First-principles data

According to optB88-vdW, trigonal SnSi3Ge4 (P3m1) (P = 1.5 GPa) has a density of electronic states g(E) within roughly 0.2 eV on either side of the Fermi level of 0.112 states/eV per atom.
At the DFT-PBEsol level, tetragonal CuSbAs2 (I-42d) shows a density of electronic states g(E) within roughly 0.2 eV on either side of the Fermi level of 0.164 states/eV per atom, an isotropic shear modulus μ (Hill approximation) of 26.65 GPa, a polycrystalline Young's modulus (Hill) of 70.77 GPa, a second-order elastic constant C11 of 91.66 GPa, a second-order elastic constant C12 of 58.04 GPa and a second-order elastic constant C13 of 55.38 GPa.
At the DFT-PBEsol level, W2SiGe (Pmmm) (on the lattice of Ti2SiGe) shows a density of electronic states g(E) within roughly 0.2 eV on either side of the Fermi level of 0.749 states/eV per atom, an average band velocity magnitude at EF of 5.260 10⁵ m/s, an orientationally averaged unscreened plasma frequency of 7.898 eV and an orientationally averaged ρλ figure of merit of 5.595 10⁻¹⁶ Ω m².
At the DFT-PBEsol level, hexagonal ZrC (P6/mmm) shows a density of electronic states g(E) within roughly 0.2 eV on either side of the Fermi level of 0.468 states/eV per atom.
According to DFT-PBEsol, tetragonal CoFe2 (I4/mmm) (P = 16 GPa) has a density of electronic states g(E) within roughly 0.2 eV on either side of the Fermi level of 0.685 states/eV per atom, an average band velocity magnitude at EF of 3.978 10⁵ m/s, a degree of spin polarisation around EF of -20.12 % and a maximum atom-resolved spin moment of 2.525 Bohr magnetons.
At the r²SCAN+SOC level, trigonal Sn2In7 (P-31m) (-0.8% (11-20) biaxial strain) (remark: doubtful) shows a density of electronic states g(E) within roughly 0.2 eV on either side of the Fermi level of 0.442 states/eV per atom.
At the DFT (LDA) level, tetragonal CdZnHfSc (P4mm) (same cell size and shape as ScHfZnIn) shows a density of electronic states g(E) within roughly 0.2 eV on either side of the Fermi level of 0.820 states/eV per atom and an average band velocity magnitude at EF of 3.110 10⁵ m/s.
At the optB88-vdW level, PdZnAgCu (P4mm) (remark: doubtful: it relaxed to a cell whose proportions differ from the given one's by over 8%) shows a density of electronic states g(E) within roughly 0.2 eV on either side of the Fermi level of 0.321 states/eV per atom and an average band velocity magnitude at EF of 8.252 10⁵ m/s.
At the DFT-PBEsol level, hexagonal SnAu (P6/mmm) shows a density of electronic states g(E) within roughly 0.2 eV on either side of the Fermi level of 0.493 states/eV per atom.
According to PBEsol+SOC, cubic ErMg3 (Fm-3m) has a density of electronic states g(E) within roughly 0.2 eV on either side of the Fermi level of 2.032 states/eV per atom, a maximum atom-resolved spin moment of 2.289 Bohr magnetons and a largest magnitude of the atomic orbital moment μL of 3.303 Bohr magnetons.
According to DFT-r2SCAN, tetragonal AlZnPdRh (P4mm) (P = 3 GPa) has a density of electronic states g(E) within roughly 0.2 eV on either side of the Fermi level of 0.283 states/eV per atom and an average band velocity magnitude at EF of 6.357 10⁵ m/s.
According to MS-PBEl, monoclinic AuAgCu2 (P2/m) has a density of electronic states g(E) within roughly 0.2 eV on either side of the Fermi level of 0.301 states/eV per atom and an average band velocity magnitude at EF of 10.29 10⁵ m/s.
According to DFT-HSE06, tetragonal BiHgBaH (P4/nmm) has a density of electronic states g(E) within roughly 0.2 eV on either side of the Fermi level of 0.144 states/eV per atom, a second-order elastic constant C11 of 68.20 GPa, a second-order elastic constant C12 of 22.99 GPa, a second-order elastic constant C13 of 22.88 GPa, a second-order elastic constant C33 of 36.79 GPa and a second-order elastic constant C44 of -3.70 GPa.
According to r²SCAN+D3(BJ)+SOC, Zr2C (R-3m) has a density of electronic states g(E) within roughly 0.2 eV on either side of the Fermi level of 0.540 states/eV per atom and an average band velocity magnitude at EF of 3.964 10⁵ m/s.
At the DFT-HSE06 level, B2 AlRu (uniaxial [001] strain of -3.6%) shows a density of electronic states g(E) within roughly 0.2 eV on either side of the Fermi level of 0.578 states/eV per atom and an average band velocity magnitude at EF of 7.160 10⁵ m/s.
At the DFT (LDA) level, tetragonal TiYC (P4/nmm) shows a density of electronic states g(E) within roughly 0.2 eV on either side of the Fermi level of 0.908 states/eV per atom.
According to WC, orthorhombic ZnRuMg2 (Imm2) has a density of electronic states g(E) within roughly 0.2 eV on either side of the Fermi level of 0.489 states/eV per atom and an average band velocity magnitude at EF of 4.596 10⁵ m/s.
At the DFT-r2SCAN level, hexagonal Ru3Ti (P63/mmc) shows a density of electronic states g(E) within roughly 0.2 eV on either side of the Fermi level of 1.154 states/eV per atom.
At the vdW-DF-C09 level, tetragonal InPd7 (I4/mmm) (uniaxial [100] strain of +1%) shows a density of electronic states g(E) within roughly 0.2 eV on either side of the Fermi level of 1.276 states/eV per atom.
At the DFT-PBEsol level, orthorhombic NiIrW2 (Pmm2) shows a density of electronic states g(E) within roughly 0.2 eV on either side of the Fermi level of 0.639 states/eV per atom, an average band velocity magnitude at EF of 4.327 10⁵ m/s, an isotropic shear modulus μ (Hill approximation) of 151.6 GPa, a polycrystalline Young's modulus (Hill) of 393.4 GPa, a polycrystalline Poisson's ratio ν (Hill average) of 0.298 and a longitudinal wave velocity of the polycrystalline aggregate of 5.346 km s⁻¹.
At the rVV10 level, monoclinic SnTiS2Se2 (Pm) shows a density of electronic states g(E) within roughly 0.2 eV on either side of the Fermi level of 0.245 states/eV per atom, an isotropic shear modulus μ (Hill approximation) of 14.92 GPa, a polycrystalline Young's modulus (Hill) of 38.64 GPa and a polycrystalline Poisson's ratio ν (Hill average) of 0.295.
According to HSE12+SOC, orthorhombic W2CSi (Pmm2) has a density of electronic states g(E) within roughly 0.2 eV on either side of the Fermi level of 0.309 states/eV per atom and an average band velocity magnitude at EF of 5.003 10⁵ m/s.
At the DFT-r2SCAN level, BeZnSe2 (R-3m) shows a density of electronic states g(E) within roughly 0.2 eV on either side of the Fermi level of 0.139 states/eV per atom.
At the DFT-r2SCAN level, cubic WBaF6 (Fm-3m) (remark: doubtful: the average over energy may be far from the value at the Fermi level itself, and can even change the other way) shows a density of electronic states g(E) within roughly 0.2 eV on either side of the Fermi level of 1.965 states/eV per atom.
According to r²SCAN+SOC, MgTi2C (R3m) has a density of electronic states g(E) within roughly 0.2 eV on either side of the Fermi level of 0.638 states/eV per atom and an average band velocity magnitude at EF of 3.060 10⁵ m/s.
According to DFT (LDA), cubic CuNiTe (F-43m) (-2% (001) biaxial strain) has a density of electronic states g(E) within roughly 0.2 eV on either side of the Fermi level of 0.500 states/eV per atom, an average band velocity magnitude at EF of 5.932 10⁵ m/s, a strain energy per atom of 4.109 meV per atom and an average in-plane stress (σxx + σyy)/2 (tensile > 0) of -1.793 GPa.
At the DFT-HSE06 level, orthorhombic AlZn2Sr2 (Immm) shows a density of electronic states g(E) within roughly 0.2 eV on either side of the Fermi level of 0.527 states/eV per atom.
According to SOGGA11, tetragonal Ni2TiSi2 (P4/mbm) (same cell size and shape as MoNi2Si2) has a density of electronic states g(E) within roughly 0.2 eV on either side of the Fermi level of 0.638 states/eV per atom.
According to DFT-HSE06, cubic Cd3Ca (Pm-3m) has a density of electronic states g(E) within roughly 0.2 eV on either side of the Fermi level of 0.481 states/eV per atom and an average band velocity magnitude at EF of 9.058 10⁵ m/s.
At the DFT-r2SCAN level, GaGe (Cmc21) shows a density of electronic states g(E) within roughly 0.2 eV on either side of the Fermi level of 0.150 states/eV per atom, an orientationally averaged unscreened plasma frequency of 5.372 eV, an orientationally averaged ρλ figure of merit of 23.88 10⁻¹⁶ Ω m² and an average band velocity magnitude at EF of 10.56 10⁵ m/s.
At the DFT-r2SCAN level, hexagonal WH (P63/mmc) (-4.5% biaxial strain in (0001), no Poisson relaxation) shows a density of electronic states g(E) within roughly 0.2 eV on either side of the Fermi level of 0.319 states/eV per atom, an average band velocity magnitude at EF of 5.357 10⁵ m/s, a strain energy per atom of 91.75 meV per atom and an average in-plane stress (σxx + σyy)/2 (tensile > 0) of -41.58 GPa.
According to DFT-r2SCAN, rhombohedral Zr2SiN (R-3m) has a density of electronic states g(E) within roughly 0.2 eV on either side of the Fermi level of 0.488 states/eV per atom and an average band velocity magnitude at EF of 5.546 10⁵ m/s.